A sheet of Mg2SiSe6S was studied in vdW-DF, where its average electron effective mass equals 0.34 m₀.

LiScTe₂ [R3m] was studied in PBEsol, where its average electron effective mass equals 2.55 m₀.

Within PBEsol, HgBe2S2Se [Imm2] is found to have an average electron effective mass of 0.47 m₀.

Within MS2, TiGe₂O₆ [C2] is found to have an average electron effective mass of 1.23 m₀.